First-principles data

LiYGa4 in P-6m2, Hf substituting for Y, 25% Hf by rSCAN (remark: doubtful) → N(E) within ~0.4 eV of EF 0.210 states/eV per atom